Computed values

Crystal, Symmetry, System, Functional, Remark, Result
MgZnO2, Pmc21, "Pt on Mg's site, an ordered alloy, with the pure elements as reservoirs", r2SCAN with HSE06 band edges, not checked against measurements, formation energy with Fermi level in mid gap 7.54 eV; most stable charge with Fermi level in mid gap 1 e
ordered In0.25Al0.75P, P-43m, "Pt-for-In substitution, ordered compound, μi set to the pure elements", rev-vdW-DF2 with HSE06 band edges, not checked against measurements, formation energy with Fermi level in mid gap 1.62 eV; most stable charge with Fermi level in mid gap 0.00 e
ordered Ga0.25Al0.75P, P-43m, "Co-for-Al substitution, ordered compound, μi set to the pure elements", r2SCAN with HSE06 band edges, not checked against measurements, formation energy with Fermi level in mid gap 2.03 eV; most stable charge with Fermi level in mid gap -1 e
ordered Sc0.125Al0.875N, Cm, "Li-for-Sc substitution, ordered compound, μi set to the pure elements", HSE06, a hybrid suits this metal reservoir poorly; not checked against measurements, formation energy with Fermi level in mid gap 4.33 eV; most stable charge with Fermi level in mid gap -2 e; formation energy with Fermi level at valence band top (charge +3) 4.81 eV; formation energy with Fermi level at valence band top (charge +1) 5.63 eV; formation energy with Fermi level at valence band top (charge 0) 6.38 eV; formation energy with Fermi level at valence band top (charge -1) 7.69 eV